{"formula": "Sc₄BBrCl₄ (010) surface", "sg": "C2/m", "case": "thickness t = 7.1 Å", "xc": "r2SCAN+SOC", "calculated band gap [eV]": 0.00}
{"formula": "Ta₄Ga₂C", "sg": "Pbam", "xc": "PBEsol", "remark": "without LO-TO splitting", "highest zone-center phonon [cm-1]": 706}
{"formula": "Cs₂Li₃GaO₄", "sg": "Ibam", "case": "Ni dopant on a Li site (site 2 of 2), 1/12 substitution", "xc": "PBEsol", "net spin moment of the cell [μB]": 1, "largest spin moment on one atom [μB]": 0.855}
{"formula": "V₂MoSi", "sg": "P4₂/mmc", "xc": "r2SCAN", "volume [Å³/atom]": 13.4}
{"formula": "GaAlAsSb (010) surface", "sg": "Cm", "case": "thickness t = 13.3 Å", "xc": "PBEsol", "density of states within about 0.2 eV of the Fermi level [states/eV per atom]": 0.345}
{"formula": "Ca₃SeC₃", "sg": "P6̄m2", "xc": "MACE-MPA-0 (machine-learned potential)", "formation energy [eV/atom]": -0.67}
{"formula": "NbCoAl₅", "sg": "P4/mmm", "case": "Ir dopant on a Co site, 1/4 substitution", "xc": "r2SCAN", "lattice constant a [Å]": 4.073, "lattice constant c [Å]": 6.526, "mean distance from the doped site to its 8 nearest neighbours [Å]": 2.480, "change in volume per atom [%]": 1.790}
{"formula": "Ba₃SiS₂O₃", "sg": "R3m", "xc": "SevenNet-0+D3(BJ) (machine-learned potential)", "formation energy [eV/atom]": -2.49}
{"formula": "ordered InSe₀.₈₇₅S₀.₁₂₅", "sg": "P3m1", "case": "neutral missing Se atom (site 7 of 7), 48-atom host supercell, chemical potentials taken from the elemental phases", "xc": "GAM", "remark": "doubtful: it includes the strain energy of another functional's geometry", "formation energy [eV]": 1.54}
{"formula": "barium indium oxide (Ba₂In₂O₅)", "sg": "C2/m", "case": "K dopant on a Ba site, 12.5% K doping", "xc": "HSE06", "lattice constant a [Å]": 11.87, "lattice constant b [Å]": 4.307, "lattice constant c [Å]": 6.356, "change in volume per atom [%]": -0.943}
{"formula": "Al5GaSi6P6", "sg": "Cm", "xc": "PBEsol", "calculated band gap [eV]": 1.00}
{"formula": "RhCo2Ni2Al5", "sg": "P4/mmm", "case": "(110) surface, 4.0 Å film", "xc": "PBEsol", "work function [eV]": 4.79}
{"formula": "DyCuSi (112̄0) surface", "sg": "P6₃/mmc", "case": "thickness t = 4.1 Å", "xc": "PBEsol", "surface energy [J/m2]": 1.60}
{"formula": "Sn₄P₅N₃", "sg": "R3", "xc": "WC", "density of states within about 0.4 eV of the Fermi level [states/eV per atom]": 0.251}
{"formula": "PdSbF₆", "sg": "Fm3̄m", "xc": "r2SCAN+SOC", "volume [Å³/atom]": 18.9}
{"formula": "Pb₇S₂Se₂Te₃", "sg": "C2/m", "case": "neutral Li interstitial, supercell of 42 atoms", "xc": "PBEsol", "remark": "doubtful", "net spin moment of the cell [μB]": 0.208, "largest spin moment on one atom [μB]": 0.011}
{"formula": "Sc₂Pt₂Ga₃Al", "sg": "Cm", "xc": "HSE06", "density of states within about 0.2 eV of the Fermi level [states/eV per atom]": 0.287}
{"formula": "Ta₆AgAu₃", "sg": "Amm2", "xc": "PBEsol", "remark": "doubtful: it relaxed to a cell whose proportions differ from the given one's by over 8%", "density of states within about 0.4 eV of the Fermi level [states/eV per atom]": 0.588, "shear modulus (Hill average) [GPa]": 75.15, "Young's modulus (Hill average) [GPa]": 201.3, "highest zone-centre vibration of the computed cell [cm⁻¹]": 182.8, "energy of mixing from Ta3Ag2 and Ta3Au2 in the I4/mmm structure [meV/atom]": -4.518, "Poisson's ratio (Hill average)": 0.339}
{"formula": "YBiO₄ (010) surface", "sg": "C2/c", "case": "thickness t = 11.0 Å", "xc": "r2SCAN+D3(BJ)", "electron affinity [eV]": 5.92}
{"formula": "ordered Hf₀.₂Zr₀.₈C", "sg": "C2/m", "case": "W dopant on a Zr site (site 1 of 2), 1/12 substitution", "xc": "HSE06", "remark": "doubtful", "substitution energy [eV]": 1.86}
{"formula": "BiGaSe3", "sg": "P21/m", "case": "(010) surface, 7.8 Å film", "xc": "HSE06", "remark": "doubtful: the cells may differ in a second way, such as a distortion that only some of them made, so their differences needn't come from the stated change", "electron affinity [eV]": 3.73}
{"formula": "Pd₂AsTe", "sg": "P2₁/c", "case": "Sn dopant on an As site, 1/8 substitution", "xc": "HSE06", "remark": "doubtful: it includes the strain energy of another functional's geometry", "substitution energy [eV]": -0.53}
{"formula": "Ti₂TaAl₉", "sg": "Fmmm", "case": "neutral missing Ti atom, supercell of 36 atoms", "xc": "r2SCAN", "mean outward shift of the defect site's first shell of neighbours [Å]": -0.019, "largest shift of a host atom [Å]": 0.143}
{"formula": "SrCaSb (100) surface", "sg": "I4/mmm", "case": "thickness t = 9.7 Å", "xc": "PBEsol", "electron affinity [eV]": 2.60}